LiBa$_2$CuAs$_2$ [P-6m2, #187], in the unit cell of LiBa$_2$CuSb$_2$
functional: r²SCAN
average nearest-neighbor distance: 3.020 Å
average nearest-neighbor distance at the 3-coordinate As site: 2.734 Å

MnPb$_2$ [I4/mcm, #140], under +3% shear between [110] and [001]
functional: r²SCAN
average nearest-neighbor distance: 2.987 Å
minimum distance from Pb to its nearest neighbors: 2.982 Å
first-shell Pb bond distance (max.): 3.860 Å

CaMgGe [P63mc], on the lattice of CaMgSn
functional: GGA-PBEsol
average nearest-neighbor distance: 2.984 Å
average nearest-neighbor distance at the 10-coordinate Ge site: 3.227 Å

Ge$_7$C [Amm2, #38], under biaxial strain of +1.6% in the (001) plane, other dimensions fixed
functional: r²SCAN
average nearest-neighbor distance: 2.260 Å
minimum distance from C to its nearest neighbors: 2.100 Å
first-shell C bond distance (max.): 2.275 Å

CaCdSe$_2$ [P4/mmm, #123], in the unit cell of CaMgSe$_2$
functional: r²SCAN
average nearest-neighbor distance: 2.866 Å
average nearest-neighbor distance at the 6-coordinate Cd site: 2.867 Å

YNbN2 [P63/mmc], +4.5% biaxial strain in the (0001) plane, other dimensions held
functional: r²SCAN
average nearest-neighbor distance: 2.351 Å
minimum distance from Nb to its nearest neighbors: 2.332 Å
first-shell Nb bond distance (max.): 2.332 Å

AlB$_2$P$_2$As [I-4m2, #119], under biaxial strain of +3% in the (100) plane, other dimensions fixed
functional: r²SCAN
average nearest-neighbor distance: 2.128 Å
minimum distance from Al to its nearest neighbors: 2.342 Å
first-shell Al bond distance (max.): 2.361 Å

Ca$_2$MgNSb [P4/mmm, #123], in the unit cell of Ca$_2$MgNBi
functional: r²SCAN
average nearest-neighbor distance: 2.518 Å
average nearest-neighbor distance at the 12-coordinate Sb site: 3.362 Å

Mg$_2$LaZn$_2$ [I4/mmm, #139], under biaxial strain of -3% in the (110) plane, other dimensions fixed
functional: r²SCAN
average nearest-neighbor distance: 2.721 Å
minimum distance from Mg to its nearest neighbors: 2.739 Å
first-shell Mg bond distance (max.): 3.091 Å

InGa$_4$As$_2$Sb$_3$ [R3m, #160], +1.5% [0001] uniaxial strain, lateral dimensions fixed
functional: r²SCAN
average nearest-neighbor distance: 2.576 Å
minimum distance from In to its nearest neighbors: 2.640 Å
first-shell In bond distance (max.): 2.867 Å

yttrium monotelluride (YTe) [P4/nmm, #129], in the unit cell of ScTe
functional: r²SCAN
average nearest-neighbor distance: 2.947 Å
average nearest-neighbor distance at the 10-coordinate Y site: 3.271 Å

LaAuZnP$_2$ [P3m1, #156], in the unit cell of LaAuZnAs$_2$
functional: r²SCAN
average nearest-neighbor distance: 2.633 Å
P-site bond distance averaged over the first neighbor shell: 2.752 Å

Sr$_3$PbO$_4$ [Pm-3m, #221], in the unit cell of Sr$_3$CaO$_4$
functional: HSE
average nearest-neighbor distance: 2.539 Å
average nearest-neighbor distance at the 6-coordinate Pb site: 2.539 Å

TiZr$_2$Si$_2$ [P4/mbm, #127], in the unit cell of TiTa$_2$Si$_2$
functional: r²SCAN
average nearest-neighbor distance: 2.482 Å
average nearest-neighbor distance at the 6-coordinate Zr site: 2.633 Å

bcc tantalum, +2.4% [111] uniaxial strain, lateral dimensions fixed
functional: r²SCAN
average nearest-neighbor distance: 2.872 Å
minimum distance from Ta to its nearest neighbors: 2.872 Å
first-shell Ta bond distance (max.): 2.933 Å

HfNi2Ga [Fm-3m], on the lattice of TiNi2Ga
functional: r²SCAN
average nearest-neighbor distance: 2.526 Å
average nearest-neighbor distance at the 8-coordinate Hf site: 2.526 Å